DFT results

HSE06 gives K₂Sn₂Se₅ in C2/c a computed Eg (direct) of 1.85 eV, a computed SOC-corrected band gap of 1.68 eV and a computed min. direct gap (incl. SOC) of 1.83 eV.